Computed values

Calculations on a (110) slab of ruthenia (RuO2) in Pa-3 (6.8 Å film) with PBE yield a work function of 4.8 eV. In the lab, RuO2 (P42/mnm) shows a work function of 4.8 eV.

With PBE+D3(BJ), we obtain for a neutral Mo vacancy (site 1 of 4) in Mo4S3Se3Te2 in Pm (24-atom cell) a mean outward shift of the defect site's first shell of neighbours of 0.041 Å and a largest shift of a host atom of 0.487 Å.

Calculations on the (010) surface of InGaAlP3 in Cm (5.9 Å film) with PBEsol yield an electron affinity of 5.0 eV.

With r2SCAN, we obtain for a Pt atom occupying a Ti lattice site in a sheet of titanium(III) oxybromide (TiOBr) (25% Pt) (remark: doubtful: the average over energy may be far from the value at the Fermi level itself, and can even change the other way) a density of states within about 0.4 eV of the Fermi level of 0.092 states/eV per atom.

With PBE, we obtain for Si3Ge5 in P-43m a volume of 23 Å³/atom.

With PBE+rVV10L, we obtain for rock-salt titanium(III) nitride in Fm-3m (remark: doubtful: the k-mesh, or the interpolation on it, may be too coarse) a density of states within about 0.4 eV of the Fermi level of 0.416 states/eV per atom.

Calculations on an Al atom occupying a Si lattice site (site 2 of 2) in 4H-carborundum (1 in 16) with r2SCAN+D3(BJ) (remark: doubtful: it includes the strain energy of another functional's geometry) yield a substitution energy of 1.8 eV.

Calculations on a sheet of TaMoSe4 in Cm (2 layers) with LDA yield a work function of 5.7 eV.